{"formula": "calcium- and titanium-codoped wurtzite AlN, with 16.7% and 16.7% of cation sites occupied, respectively", "case": "σ = 0, monodomain, single SQS configuration, Al32Ca8Ti8N48", "xc": "DFT (PBEsol)", "remark": "the same calculation in r2SCAN+rVV10 missed its lab check", "d33 [pm/V]": 12.3, "d31 [pm/V]": -5.0, "d15 [pm/V]": -3.9, "d33,f with in-plane substrate clamping, along c [pm/V]": 7.28}